Simulation summary

We ran LAK on r2SCAN geometries on a Ga atom (bonded to 4 O; 3.84 Å from the defect) at an O vacancy holding two H (charge +2; as one H on metal and a hydroxyl; the missing O was bonded to 3 In and 1 Zn; nearest metals In at 1.8 Å, Zn at 2.0 Å, In at 2.4 Å, In at 2.6 Å and Ga at 3.5 Å) in amorphous InGaZnO4 (remark: such values missed their lab check; a learned potential made the glass; includes a lasting rearrangement of the glass; the sign means little, as η is near 1) and found that its nuclear quadrupole coupling constant C_Q of ⁷¹Ga is 22.4 MHz.